Computed values

Formula & Space group & Functional & Remark & Result \\
\hline
beta-Li3TaO4 & C2/c & an optimally tuned hybrid (PBE-based) & - & tuned share of exact exchange at short range 28.4 %; spread of the Wannier function that it's tuned on 1.01 Å² \\
Sc$_{10}$Zr$_{5}$Ru$_{10}$Ag$_{9}$Si(001) surface & I4 & the study of adsorption in BEEF-vdW (on RPBE's structures) & - & spread of the adsorption energy of H over BEEF-vdW's ensemble 0.11 eV; spread of the adsorption energy of CO over BEEF-vdW's ensemble 0.30 eV; spread of the adsorption energy of H less that of CO over BEEF-vdW's ensemble 0.27 eV \\
GaV(P$_{2}$O$_{7}$)$_{2}$ & P2$_{1}$ & G0W0 from r2SCAN & - & theoretical band gap by G0W0 3.29 eV \\
WSi2O6 & C2/c & r2SCAN+U & the magnetic order is undecided & largest atomic moment 0.91 μB; magnetisation 0.21 T; lead of parallel spins over the best other order 0.0 meV per magnetic atom \\